r²SCAN-D4//ωB97X-D3(BJ) predicts that the gas-phase ion-pair formation e⁻ + SiF(OMe)2 → Si(OMe)2⁺ + F⁻ + e⁻ (remark: not checked against measurements) has an E$_{th}$ (thermochemical, 0 K) of 9.76 eV. ωB97M-V//ωB97X-D3(BJ) predicts that the gas-phase dissociative ionization e⁻ + Mg(EtCp)2 → Mg(EtCp)⁺ + EtCp + 2 e⁻ (remark: not checked against measurements) has an E$_{th}$ (thermochemical, 0 K) of 9.79 eV. CCSD(T)//ωB97X-D3(BJ) gives the gas-phase dissociative ionization e⁻ + MeSH → CH2SH + H⁺ + 2 e⁻ (parent molecule: methanethiol) (remark: not checked against measurements) an E$_{th}$ (thermochemical, 0 K) of 17.63 eV. r²SCAN-D4//ωB97X-D3(BJ) gives the gas-phase ion-pair formation e⁻ + Ni(CO)(N2) → Ni(N2)⁻ (as loosely held pieces) + CO⁺ + e⁻ (remark: not checked against measurements; the double hybrid and the other functionals disagree) an E$_{th}$ (thermochemical, 0 K) of 16.22 eV. ωB97M-V//ωB97X-D3(BJ) predicts that the gas-phase dissociative electron attachment e⁻ + SeHEt → SeH + C2H5⁻ (remark: not checked against measurements) has an E$_{th}$ (thermochemical, 0 K) of 2.82 eV. r²SCAN-D4//ωB97X-D3(BJ) predicts that the gas-phase dissociative ionization e⁻ + HfCpMe3 → HfMe3 + Cp⁺ + 2 e⁻ (remark: not checked against measurements) has an E$_{th}$ (thermochemical, 0 K) of 12.67 eV. PBE0-D3(BJ)//ωB97X-D3(BJ) gives the gas-phase dissociative ionization e⁻ + RhCp(CO)(OH2) → RhCp(OH2)⁺ + CO + 2 e⁻ (remark: not checked against measurements) an E$_{th}$ (thermochemical, 0 K) of 8.03 eV. PBE0-D3(BJ)//ωB97X-D3(BJ) gives the gas-phase dissociative ionization e⁻ + Ti(GeH3)Cl3 → Ti(GeH3)Cl2 + Cl⁺ + 2 e⁻ (remark: not checked against measurements) an E$_{th}$ (thermochemical, 0 K) of 17.15 eV. B2GP-PLYP-D3(BJ)//ωB97X-D3(BJ) gives the gas-phase ion-pair formation e⁻ + SbCl2(OEt) → SbCl(OEt)⁺ + Cl⁻ + e⁻ (remark: not checked against measurements) an E$_{th}$ (thermochemical, 0 K) of 7.45 eV. B2GP-PLYP-D3(BJ)//ωB97X-D3(BJ) gives the gas-phase dissociative electron attachment e⁻ + CH2OMe → CH3OCH⁻ + H (parent molecule: methoxymethyl radical) (remark: not checked against measurements) an E$_{th}$ (thermochemical, 0 K) of 3.77 eV. r²SCAN-D4//ωB97X-D3(BJ) predicts that the gas-phase dissociative ionization e⁻ + NsBu2 → CH3CH2CH(CH3)NC(CH3)CH2CH3 + H⁺ + 2 e⁻ (parent molecule: di-sec-butylaminyl radical) (remark: not checked against measurements) has an E$_{th}$ (thermochemical, 0 K) of 14.97 eV. ωB97M-V//ωB97X-D3(BJ) gives SiH⁺ formation from gas-phase Si(O)H (e⁻ + Si(O)H → SiH⁺ + O + 2e⁻) (remark: not checked against measurements) an E$_{th}$ (thermochemical, 0 K) of 13.70 eV. r²SCAN-D4//ωB97X-D3(BJ) predicts that the reaction Cr(PF$_{3}$)$_{2}$(g) + e⁻ → Cr(PF$_{3}$)(g) + PF$_{3}$⁻(g) (remark: not checked against measurements) has an E$_{th}$ (thermochemical, 0 K) of 0.64 eV. CCSD(T)//ωB97X-D3(BJ) gives electron-impact ion-pair formation from gas-phase SiH(SiH$_{3}$)$_{2}$ giving Si(SiH$_{3}$)$_{2}$⁺ and H⁻ (remark: not checked against measurements) an E$_{th}$ (thermochemical, 0 K) of 10.24 eV. B2GP-PLYP-D3(BJ)//ωB97X-D3(BJ) predicts that the gas-phase dissociative ionization e⁻ + Si(vinyl)F2 → Si(vinyl)F + F⁺ + 2 e⁻ (remark: not checked against measurements) has an E$_{th}$ (thermochemical, 0 K) of 22.42 eV. ωB97M-V//ωB97X-D3(BJ) predicts that the gas-phase dissociative ionization e⁻ + MoCp(NH2) → MoCp + NH2⁺ + 2 e⁻ (remark: not checked against measurements) has an E$_{th}$ (thermochemical, 0 K) of 15.35 eV. B2GP-PLYP-D3(BJ)//ωB97X-D3(BJ) gives the gas-phase dissociative electron attachment e⁻ + TeMe(SH) → Te(SH)⁻ + CH3 (remark: not checked against measurements) an E$_{th}$ (thermochemical, 0 K) of 0.16 eV. CCSD(T)//ωB97X-D3(BJ) predicts that the gas-phase dissociative ionization e⁻ + AlH2(iBu) → AlH(iBu)⁺ + H + 2 e⁻ (remark: not checked against measurements) has an E$_{th}$ (thermochemical, 0 K) of 9.77 eV. CCSD(T)//ωB97X-D3(BJ) predicts that electron-impact ion-pair formation from gas-phase SOF$_{3}$ giving SF$_{3}$⁺ and O⁻ (remark: not checked against measurements) has an E$_{th}$ (thermochemical, 0 K) of 10.81 eV. B2GP-PLYP-D3(BJ)//ωB97X-D3(BJ) predicts that the gas-phase dissociative electron attachment e⁻ + HfH2F → HfHF + H⁻ (remark: not checked against measurements; a structure keeps a stray imaginary mode) has an E$_{th}$ (thermochemical, 0 K) of 2.69 eV. r²SCAN-D4//ωB97X-D3(BJ) gives Br⁺ fragment ion production via e⁻ + SiFCl$_{2}$Br → SiFCl$_{2}$ + Br⁺ + 2e⁻ in the gas phase (remark: not checked against measurements) an E$_{th}$ (thermochemical, 0 K) of 15.76 eV. B2GP-PLYP-D3(BJ)//ωB97X-D3(BJ) predicts that the gas-phase ion-pair formation e⁻ + GaF3(C2H4) → GaF2(C2H4)⁺ + F⁻ + e⁻ (remark: not checked against measurements) has an E$_{th}$ (thermochemical, 0 K) of 9.55 eV. B2GP-PLYP-D3(BJ)//ωB97X-D3(BJ) gives the gas-phase dissociative electron attachment e⁻ + PO2Cl → POCl + O⁻ (remark: not checked against measurements) an E$_{th}$ (thermochemical, 0 K) of 3.43 eV. r²SCAN-D4//ωB97X-D3(BJ) predicts that Cl⁺ fragment ion production via e⁻ + HfClBr$_{3}$ → HfBr$_{3}$ + Cl⁺ + 2e⁻ in the gas phase (remark: not checked against measurements) has an E$_{th}$ (thermochemical, 0 K) of 18.26 eV.